DFT results

* CuAgSn₂N₂O₂ (Pm): MACE-MPA-0 (machine-learned potential) lowest optical phonon at the zone centre (negative if imaginary) 45.82 cm⁻¹
* Pd9InSb2 (P-3m1): SevenNet-0 (machine-learned potential) lowest optical phonon at the zone centre (negative if imaginary) 24.03 cm⁻¹